Crystal, System, Theory, Remark, Result
amidinate ligand loss (Al(Me-amd)Cl* → AlCl* + Me-amd*) on the Al/Co termination of CoAl(110), "Me-amd: N,N'-dimethylacetamidinate", harmonic transition-state theory on optB88-vdW//rev-vdW-DF2, the same calculation in rev-vdW-DF2 missed its lab check on barriers, "log10 of the forward rate constant in s⁻¹ (200 °C) 7.9; log10 of the forward rate constant in s⁻¹ (300 °C) 8.3; log10 of the forward rate constant in s⁻¹ (400 °C) 8.6; log10 of the backward rate constant in s⁻¹ (300 °C, per site at unit coverages) 10.2"
surface reaction cyclo[C(CH3)CH2CH2CH2CH2](ads) → cyclo[C(CH3)CH2CH2CH2CH](ads) + H(ads) on Rh(211), -, harmonic transition-state theory on rev-vdW-DF2, this method missed its lab check on barriers, "log10 of the forward rate constant in s⁻¹ (200 °C) 13.0; log10 of the forward rate constant in s⁻¹ (300 °C) 13.1; log10 of the forward rate constant in s⁻¹ (400 °C) 13.1; log10 of the backward rate constant in s⁻¹ (300 °C, per site at unit coverages) 6.5"
the reaction TiCl4* + Si* → TiCl3* + SiCl* on Si-terminated C54-TiSi2(111) precovered with 8.8 Si per nm², 1.36 nm² cell, harmonic transition-state theory on r2SCAN+rVV10//rev-vdW-DF2, "the same calculation in rev-vdW-DF2 missed its lab check on clean surfaces' barriers; the barrier may be too low, as DFT didn't follow the whole path; DFT didn't follow the whole path; may be too fast, as any rise to the separated fragments isn't counted", "log10 of the forward rate constant in s⁻¹ (200 °C, per site at unit coverages) 11.0; log10 of the forward rate constant in s⁻¹ (300 °C, per site at unit coverages) 11.2; log10 of the forward rate constant in s⁻¹ (400 °C, per site at unit coverages) 11.3"
the reaction Ir(MeCp)(chd)* + H* → Ir(chd)* + MeCpH* on Ir(111), "MeCpH: 1-methylcyclopentadiene, chd: 1,3-cyclohexadiene", harmonic transition-state theory on optB88-vdW//rev-vdW-DF2, "the same calculation in rev-vdW-DF2 missed its lab check on barriers; only an estimate, as no saddle converged", "log10 of the forward rate constant in s⁻¹ (200 °C, per site at unit coverages) 1.5; log10 of the forward rate constant in s⁻¹ (300 °C, per site at unit coverages) 3.4; log10 of the forward rate constant in s⁻¹ (400 °C, per site at unit coverages) 4.8; log10 of the backward rate constant in s⁻¹ (300 °C, per site at unit coverages) -17.1"